Ti2VSe6 (space group C2/m), sheet, 2 layers by r²SCAN+D3(BJ) → work function 5.8 eV
MnFeAs (space group P-62m), (10-10) surface, 16.1 Å film by HSE06 → work function 4.3 eV
L21 Ni2CuSb (110), t_film = 8.3 Å by BLYP → work function 4.1 eV
WCo2Pt (space group I-4m2), (100) surface, 7.3 Å film by PBEsol → work function 5.0 eV